DFT results

Task: estimate the rSCAN result for hexagonal zirconium dialuminide (space group #191).
Answer: average DOS within approximately ±0.2 eV of the Fermi level 0.355 states/eV per atom and average band velocity magnitude at E_F 6.856 10⁵ m/s

Task: estimate the DFT (PBEsol) result for tetragonal RhPt3 (space group #139).
Answer: average DOS within approximately ±0.2 eV of the Fermi level 1.841 states/eV per atom, average band velocity magnitude at E_F 3.604 10⁵ m/s, polarization-averaged intraband plasma energy 7.867 eV, free-carrier plasma energy in the ab plane 8.129 eV, c-axis unscreened plasma energy 7.314 eV and direction-averaged ρλ 3.611 10⁻¹⁶ Ω m²

Q: What does WC give for Heusler GdPd2In (+1% biaxial strain in the (001) plane)?
A: The average DOS within approximately ±0.2 eV of the Fermi level is 0.569 states/eV per atom, the average band velocity magnitude at E_F is 6.133 10⁵ m/s, the spin polarization near E_F is -1.63 % and the maximum spin magnetic moment on a single atom is 6.987 Bohr magnetons.

Q: What does HSE03 give for tetragonal SrIr2Si2 (space group #139)?
A: The average DOS within approximately ±0.2 eV of the Fermi level is 0.218 states/eV per atom, the G_VRH is 97.98 GPa, the E_Hill is 231.5 GPa, the elastic stiffness coefficient c11 is 301.4 GPa, the elastic stiffness coefficient c12 is 105.3 GPa and the elastic stiffness coefficient c13 is 57.63 GPa.

Task: estimate the DFT-LDA result for trigonal Pt3Li2 (space group #164) (on the lattice of Pt3Ag2).
Answer: average DOS within approximately ±0.2 eV of the Fermi level 0.484 states/eV per atom

Q: What does DFT-LDA give for trigonal ZrPtS3Te (space group #156) (-0.5% biaxial strain in the (0001) plane)?
A: The average DOS within approximately ±0.2 eV of the Fermi level is 0.244 states/eV per atom, the elastic strain energy is 0.589 meV atom⁻¹ and the mean biaxial stress (tension positive) is -0.751 GPa.

Q: What does DFT (r2SCAN) give for tetragonal Au2Ag2Al (space group #139) (on the lattice of Pd2Ag2Al)?
A: The average DOS within approximately ±0.2 eV of the Fermi level is 0.243 states/eV per atom, the polarization-averaged intraband plasma energy is 8.207 eV, the free-carrier plasma energy in the ab plane is 8.415 eV, the c-axis unscreened plasma energy is 7.774 eV, the direction-averaged ρλ is 9.834 10⁻¹⁶ Ω m² and the basal-plane resistivity scaling figure of merit (ρ_0λ) is 9.044 10⁻¹⁶ Ω m².

Task: estimate the mBEEF result for Ba2Zn2SiSn (space group P-6m2).
Answer: average DOS within approximately ±0.2 eV of the Fermi level 0.251 states/eV per atom

Task: estimate the DFT (PBEsol) result for tetragonal Ta5Rh (space group #123) (+2% biaxial strain in the (001) plane).
Answer: average DOS within approximately ±0.2 eV of the Fermi level 0.800 states/eV per atom, elastic strain energy 12.66 meV atom⁻¹ and mean biaxial stress (tension positive) 5.907 GPa

Q: What does HLE17 give for LiCuZn2 (space group P63/mmc)?
A: The average DOS within approximately ±0.2 eV of the Fermi level is 0.432 states/eV per atom.

Task: estimate the MS1 result for trigonal Ca2Li3 (space group #164).
Answer: average DOS within approximately ±0.2 eV of the Fermi level 0.756 states/eV per atom

Q: What does DFT (PBEsol) give for tetragonal LaMn2Ga2 (space group #139) (remark: not the ground state)?
A: The average DOS within approximately ±0.2 eV of the Fermi level is 1.033 states/eV per atom, the spin polarization near E_F is -40.37 %, the G_VRH is 31.55 GPa, the E_Hill is 84.19 GPa, the elastic stiffness coefficient c11 is 105.2 GPa and the elastic stiffness coefficient c12 is 79.39 GPa.

Task: estimate the SCAN result for tetragonal Mg2PdH4 (space group #139).
Answer: average DOS within approximately ±0.2 eV of the Fermi level 0.116 states/eV per atom

Task: estimate the DFT (PBEsol) result for Sr2IrBiO6 (space group P-1) (remark: not the ground state).
Answer: average DOS within approximately ±0.2 eV of the Fermi level 0.552 states/eV per atom, spin polarization near E_F -30.32 %, G_VRH 27.17 GPa, E_Hill 76.16 GPa, maximum spin magnetic moment on a single atom 0.531 Bohr magnetons and Poisson's ratio (Hill) 0.401

Q: What does LAK give for hexagonal Sc2TeS (space group #194)?
A: The average DOS within approximately ±0.2 eV of the Fermi level is 0.367 states/eV per atom.

Task: estimate the BLYP result for trigonal platinum monogermanide (space group #156).
Answer: average DOS within approximately ±0.2 eV of the Fermi level 0.553 states/eV per atom